## LuYO$_3$ (P3m1)
MACE-MPA-0 (machine-learned potential) results
incompressibility: 155 GPa